When Rb2Zn2O3 (C2/m) is calculated with r2SCAN, the static dielectric constant κ is 11.